{"formula": "Hf4ZnGa", "sg": "P4/mcc", "xc": "rev-vdW-DF2", "DOS within ~0.4 eV of EF [states/eV per atom]": 1.144}
{"formula": "PtPd14Bi", "sg": "No. 38", "xc": "rev-vdW-DF2", "DOS within ~0.4 eV of EF [states/eV per atom]": 1.522}
{"formula": "Hf5PtZn4", "sg": "No. 123", "case": "indium incorporated on the zinc sublattice (next to 8 Hf, 1 Pt and 5 Zn), 1 out of 16", "xc": "DFT-PBEsol", "DOS within ~0.4 eV of EF [states/eV per atom]": 0.596}
{"formula": "Sc6Zn2CS", "sg": "No. 12", "xc": "DFT-r2SCAN", "DOS within ~0.4 eV of EF [states/eV per atom]": 0.798, "G_VRH [GPa]": 46.71, "Young's modulus E in the Hill approximation [GPa]": 117.7, "energy of mixing ΔE_mix (reference states: Sc3ZnC and Sc3ZnS, both in space group Cmcm) [meV atom⁻¹]": -4.229, "Poisson's ratio (Voigt–Reuss–Hill average)": 0.260, "longitudinal sound velocity vl (polycrystalline) [km/s]": 6.091}
{"formula": "YPtCuGa2", "sg": "No. 129", "case": "zirconium incorporated on the yttrium sublattice, 1 out of 6", "xc": "r²SCAN+D3(BJ)-ATM+SOC", "DOS within ~0.4 eV of EF [states/eV per atom]": 0.483}
{"formula": "Sr4Zn2AlSi5", "sg": "No. 187", "case": "silver incorporated on the zinc sublattice, 1 out of 6", "xc": "DFT-HSE06", "remark": "doubtful: the cells may differ in a second way, such as a distortion that only some of them made, so their differences needn't come from the stated change", "DOS within ~0.4 eV of EF [states/eV per atom]": 0.299}
{"formula": "W8NiIr11Co12", "sg": "No. 35", "xc": "DFT-PBEsol", "DOS within ~0.4 eV of EF [states/eV per atom]": 0.739, "spin polarisation in the vicinity of the Fermi level [%]": -1.31, "maximum site-projected spin moment [μB]": 0.778}
{"formula": "LaVN2", "sg": "P31", "case": "P substituting for N, 1 in 18", "xc": "DFT-r2SCAN", "DOS within ~0.4 eV of EF [states/eV per atom]": 0.602}
{"formula": "Rh5Ga2Ge", "sg": "Pbam", "case": "neutral Ga-on-Rh antisite (next to 4 Ga, 1 Ge and 8 Rh), 32-atom cell", "xc": "DFT-r2SCAN", "DOS within ~0.4 eV of EF [states/eV per atom]": 0.477}
{"formula": "B2 PdAl", "case": "tin incorporated on the palladium sublattice, Sn doping level: 12.5%", "xc": "DFT (LDA)", "DOS within ~0.4 eV of EF [states/eV per atom]": 0.246}
{"formula": "MgCu9Sn2", "sg": "No. 166", "case": "zinc incorporated on the copper sublattice (site 1 of 3), Zn doping level: 11.1%", "xc": "DFT (LDA)", "DOS within ~0.4 eV of EF [states/eV per atom]": 0.315}
{"formula": "Ti3MoSi4", "sg": "No. 6", "xc": "DFT-r2SCAN", "DOS within ~0.4 eV of EF [states/eV per atom]": 0.546}